Simulation summary

1. Sn at the (11-21)[1-100] symmetric tilt grain boundary in hcp Ru, substituting on the most open Ru site, one solute atom per 0.84 nm²: r2SCAN (remark: this method missed its lab check) segregation energy relative to a substitutional site in bulk Ru (negative = favorable segregation) -0.52 eV